Calculated properties

According to HSE06 ΔSCF on r2SCAN+rVV10 geometries, a Cl atom (in Cl4Si2; bonded to Si; one of 2 alike) of reacted Si2Cl6 (split into Cl4Si2 (on Al and N) and 2 × Cl (on Al)) on pristine AlN(10-10) (surface coverage 1.08 nm⁻²) (remark: not checked against measurements; other products may be lower) has a Cl 2p3/2 binding energy minus that of Cl bonded to Si in gaseous Si<sub>2</sub>Cl<sub>6</sub> of -1.48 eV. According to PBEsol ΔSCF on r2SCAN+rVV10 geometries, a C atom (in C5H12CuSi; bonded to 3 H and Si; one of 3 alike) of the adsorbed product of the step O-H* + Cu(hfac)(vtms) → O-Cu(vtms)* + Hhfac (vtms = vinyltrimethylsilane) on surface-hydroxylated m-HfO<sub>2</sub>(-111) (2.3 OH_t and 2.3 OH_br per nm²) (surface coverage 0.76 nm⁻²) (remark: its lab check passed, but had no case like this; the product may have lower forms) has a C 1s BE (vs. E<sub>vac</sub> of the adsorbate-free surface, one-point calibration to experiment) of 289.45 eV. According to DD-r2SCAN, As<sub>N</sub>-Zn<sub>Ga</sub> in GaN (gallium nitride) (charge-state-specific ground-state geometry) (remark: not checked against measurements) has a lowest eigenvalue of the elastic dipole tensor in charge state -1, with the Fermi level at the VBM (positive for lattice expansion) of 21.8 eV, an intermediate principal value of the elastic dipole tensor (positive = expansive) for charge state -1, Fermi level at the VBM of 22.5 eV and a largest elastic dipole eigenvalue at charge -1, Fermi energy at the valence-band maximum (positive if the lattice expands) of 26.3 eV. According to a mean-field microkinetic model on optB88-vdW//rev-vdW-DF2 (worse than guessing on published processes), thermal ALD of W on W(110) from WOCl4, then HI, then H2 (doses: 10 Pa for 2 s then 100 Pa for 10 s then 100 Pa for 10 s, with 5 s purges) (remark: this model missed its lab check; self-limited growth) has a net growth per cycle of tungsten at a deposition temperature of 100 °C of 0.25 atoms/nm², a net growth per cycle of tungsten at a deposition temperature of 300 °C of 0.58 atoms/nm² and a net growth per cycle of tungsten at a deposition temperature of 400 °C of 0.47 atoms/nm². According to DD-PBE0 on HSE06 geometries, Mg<sub>In</sub>-Si<sub>In</sub> in cubic indium oxide (charge +1, spin 1/2, on the In site with 6 O at a mean 2.18 Å and the In site with 6 O at a mean 2.19 Å, about C1 symmetry, nucleus: O with 1 Si at 1.68 Å and 1 In at 2.34 Å, 2.62 Å from the atom with the most spin) (remark: a lower, rearranged state exists) has a Fermi contact hyperfine coupling a<sub>iso</sub> of ¹⁷O of -5.88 MHz, an axial component of the ¹⁷O hyperfine tensor, (A∥ − A<sub>iso</sub>)/2 of -11.5 MHz, an oxygen-17 quadrupole coupling constant (QCC) of -4.14 MHz and a Voronoi spin population of the atom of 0.063 electrons. According to rev-vdW-DF2//r2SCAN+rVV10, a neutral Cd atom on Ga's site in clean GaAs(001)(2×4)-β2 (2.55 nm² surface cell) (remark: r2SCAN+rVV10 missed its lab check; a carrier lies partly on the slab's underside; may include the trapping of the dopant's carrier) has an E<sub>seg</sub>, 6th → 2nd atomic layer (4-fold site), negative if favorable of -0.08 eV, a segregation energy from layer 6 to a threefold site in layer 2, negative if favored of -0.30 eV and a fourth-layer segregation energy, referenced to the sixth layer, negative if favourable of -0.15 eV. At the B3LYP-D4/C-PCM level, the first transition state in the aqueous oxidation of the Ge-Si bond of Ge(OH)3-SiH3 (a cluster model of SiGe) by peracetic acid with HF (3 further explicit waters, etchant at 1 mol/L, its parts already together, multistep oxidation; at this point: Ge-F forms) shows a Ge–Si(leaving group) distance of 2.378 Å, an abs(ν<sub>imag</sub>) of 68 1/cm, a Ge-F distance (forming bond) of 2.415 Å and an attack angle relative to the bond to the leaving group of 73 °. According to LAK on r2SCAN geometries, a Zn atom (neighbours O at 1.96, 2.07 and 2.09 Å; H at 1.82 Å; nearest metal Zn at 2.66 Å; 1.48 Å from the defect) at an O vacancy holding one H (charge 0; as H on metal; the missing O was bonded to 4 Zn; nearest metals Zn at 1.5 Å, Zn at 1.6 Å, Zn at 1.8 Å, Zn at 2.4 Å and Zn at 3.5 Å) in amorphous Ga-Zn-O with Ga:Zn = 1:2 (remark: not checked against measurements; a learned potential made the glass; the isotropic part lacks core polarization; this form is never the stable one in HSE06) has a ⁶⁷Zn isotropic hyperfine parameter A<sub>iso</sub> of 72.3 MHz, a smallest-magnitude principal component of the zinc-67 hyperfine interaction of 60.8 MHz, a principal value of A(⁶⁷Zn) with the second-largest magnitude of 67.4 MHz and a largest-magnitude principal value of the ⁶⁷Zn hyperfine tensor of 88.6 MHz. According to r²SCAN, the (0001) surface of Ga<sub>2</sub>O<sub>3</sub> (gallium oxide) [R-3c] (corundum structure, 17.9 Å thick slab, Ga-terminated on both sides, relaxed (1×1) surface cell, cleaved between atomic planes 0.60 Å apart, Ga atom 1.34 Å below the topmost atom) has an out-of-plane displacement Δz from the bulk site (positive outward) of 0.20 Å, a lateral displacement relative to the bulk-terminated position of 0.00 Å, a Bader charge of 2.00 e and a closest Ga-O contact of 1.994 Å. According to r2SCAN with HSE06 band edges, Gd on Zn's site in zinc-blende ZnS [F-43m] (remark: this method missed its lab check) has an upper limit of the stable charge-state range of 1 e and a lowest thermodynamically stable charge state of 0.00 e. According to ωB97M-V//ωB97X-D3(BJ), the gas-phase dissociation CrCpF → CrCp + F (remark: not checked against measurements) has a BDE(0 K) of 5.67 eV. According to PW6B95-D3(BJ)//ωB97X-D3(BJ), the ligand redistribution BBr(CH<sub>2</sub>CH<sub>3</sub>)<sub>2</sub>(g) + Zn(C<sub>2</sub>H<sub>5</sub>)<sub>2</sub>(g) → B(CH<sub>2</sub>CH<sub>3</sub>)<sub>3</sub>(g) + Zn(C<sub>2</sub>H<sub>5</sub>)Br(g) (remark: not checked against measurements) has a ΔH<sub>r</sub>(T = 298 K) of -97.3 kJ/mol. According to RPBE, a regular Ge-Ge bond near the interface of nitrided GeO2 on Ge(001) (1.1 Å into the Ge from interface 2, total charge 0, reaction: among the atoms of Ge-Ge + NH3, a step that breaks Ge-N, Ge-Ge and N-H and forms Ge-H, Ge-H, Ge-O and Ge-N) (remark: one path at one site in one model; an end point may not be fully relaxed; the path dips below its start; not checked against measurements) has an energy difference between final and initial states, E<sub>f</sub> − E<sub>i</sub> of 0.80 eV. At the DD-r2SCAN level, Mg<sub>Si</sub>-Si<sub>C</sub> in 4H-silicon carbide (kk configuration on the C and Si sublattices, M = 2 μ_B (q = +2) and 1 μ_B (q = +1), metastable structure at q = +1) (remark: one charge is never the lowest (negative U); it has rearranged away from the named sites; such values missed their lab check) shows an emission FWHM at 0 K for electron capture in charge state +2 of 0.35 eV and a luminescence band width at 0 K for capture of a hole by the defect with charge +1 of 0.37 eV. According to HISS + transition-state theory with r2SCAN prefactors, F_O in amorphous In-Ga-Zn-O (In:Ga:Zn = 1:3:6) (averaged over sites) (remark: a learned potential made the glass; not checked against measurements; a lower hop is often missed; one hop doesn't show how mobile it is) has a log₁₀ of the minimum-barrier F site-to-site hop rate (per s), charge +1, at 100 °C of -6.5, a log₁₀ of the minimum-barrier F site-to-site hop rate (per s), charge +1, at 250 °C of -0.9 and a log₁₀ of the minimum-barrier F site-to-site hop rate (per s), charge +1, at 400 °C of 2.2. According to r2SCAN+rVV10, the etch step Cl(g) → Cl (on the site's own Ge), with none of the surface's bonds parted, though Ge-Ge is stretched to 3.0 Å (the first reaction of Cl• near the Ge-Si dimer bond of (*Ge)2(*SiCl)GeCl) on Si<sub>0.5</sub>Ge<sub>0.5</sub>(100)-(2×1) surface, each dimer atom capped by one Cl (r(Ge–Cl) 2.16 Å, r(Ge–Ge) 2.44 and 2.45 Å, r(Ge–Si) 2.47 Å in the initial state, 1.22 nm² cell) (remark: its electronic state is in doubt; one random arrangement of the alloy; the etchant has already bound at the start; the saddle may be that of another motion; without the halogen atom's spin-orbit coupling) has a change in zero-point energy from the separated reactants to the transition state of 0.01 eV. According to r2SCAN + T-matrix, a Sb<sub>B</sub> center in cubic boron arsenide [F-43m] (defect charge of +2) (remark: not checked against measurements) has a frequency of the lowest phonon-scattering resonance, sharp or broad, determined from scattering phase shifts of 3.1 THz. At the r2SCAN+rVV10 level, a substrate-free GeO<sub>2</sub> film (tetragonal rutile, P42/mnm) with (001) orientation and 10 layers of cations (2×2 slab, coverage of 4 H<sub>2</sub>O per 78 Å² on each face) (remark: not checked against measurements) shows a distance between cation planes 1 and 2, counting inward from the surface (average of top and bottom faces) of 1.297 Å, a distance between cation planes 2 and 3, counting inward from the surface (average of top and bottom faces) of 1.515 Å, a distance between cation planes 3 and 4, counting inward from the surface (average of top and bottom faces) of 1.395 Å, a distance between cation planes 4 and 5, counting inward from the surface (average of top and bottom faces) of 1.466 Å and a distance between cation planes 5 and 6, counting inward from the surface (average of top and bottom faces) of 1.414 Å. At the transition-state theory on HSE06-D3(BJ)//r2SCAN+rVV10 level, the ligand transfer O* + CF4 → O-CF3* + F*, which hands F to a top Mg atom (originally bonded to 5 O) on pristine MgO(100) surface (1.41 nm² surface cell) (remark: not checked against measurements) shows a log10(rate/s⁻¹) per free site, from the gas at 1 Torr and 150 °C of -26.7, a log10(rate/s⁻¹) per free site, from the gas at 1 Torr and 250 °C of -21.3, a log10(rate/s⁻¹) per free site, from the gas at 1 Torr and 350 °C of -17.5, a log10 of the kinetic constant in s⁻¹ for the adsorbed molecule passing over the barrier at 150 °C of -18.9, a log10 of the kinetic constant in s⁻¹ for the adsorbed molecule passing over the barrier at 250 °C of -13.1 and a log10 of the kinetic constant in s⁻¹ for the adsorbed molecule passing over the barrier at 350 °C of -9.1. At the ωB97M-V//ωB97X-D3(BJ) level, gaseous WCl5(NiPr2) (name: pentachloro(diisopropylamido)tungsten) shows a contribution of tungsten 5d atomic orbitals to the molecular orbital holding the excess electron in the relaxed anion of 68 %, a contribution of chlorine 3p atomic orbitals to the molecular orbital holding the excess electron in the relaxed anion of 26 % and a root-mean-square radius of the excess electron's orbital at the optimized anion geometry of 1.7 Å. According to TASK, N on Si's site with added H near the interface of SiO2 on Si(001) (model 3) (0.8 Å into the amorphous SiO2 from interface 1) (remark: one site in one model; shallow levels aren't counted) has a most stable charge state over the full Si bandgap of 0.00 e. At the HSE06 on r2SCAN geometries level, an O atom (bonded to 2 In and 2 Ga; 3.44 Å from the defect) at an O vacancy (charge 0; the missing O was bonded to 4 In; nearest metals In at 1.6 Å, In at 2.2 Å, In at 2.2 Å, In at 2.6 Å and In at 3.6 Å) in amorphous In-Ga oxide (In:Ga = 2:1) (remark: such values missed their lab check; a learned potential made the glass) shows a ¹⁷O quadrupolar coupling constant C_Q of 3.36 MHz. According to HSE06 on r2SCAN geometries, a Ga atom (neighbours O at 1.80, 1.82 and 1.86 Å; nearest metal Ga at 2.59 Å; 2.47 Å from the defect) at an O vacancy holding one H (charge 0; as H on metal; the missing O was bonded to 3 Ga; nearest metals Ga at 1.8 Å, Ga at 1.9 Å, Ga at 2.5 Å, Ga at 3.0 Å and Zn at 3.0 Å) in amorphous Ga-Zn-O with Ga:Zn = 5:1 (remark: not checked against measurements; a learned potential made the glass; this method's Ga and In couplings were 30 to 70% too small in two measured radicals; the isotropic part lacks core polarization; this form is never the stable one in HSE06) has an a<sub>iso</sub> for ⁶⁹Ga of 396 MHz, a gallium-69 principal hyperfine value of least magnitude of 344 MHz, a ⁶⁹Ga hyperfine coupling A<sub>yy</sub> (intermediate-magnitude principal value) of 349 MHz and a principal value of A(⁶⁹Ga) with the largest magnitude of 494 MHz. According to optB88-vdW on rev-vdW-DF2 geometries, an ordered monolayer of the sulfonic acid C4H10O3S (R-SO3H → RSO3* + ½ H2, R = butyl) on clean RuAl(110) (2-molecule cell, 3.19 molecules/nm²) (remark: not checked against measurements; r2SCAN+rVV10's magnetism here may be an artefact; noisy by about 0.05 eV) has a work function of the bare surface of 4.92 eV.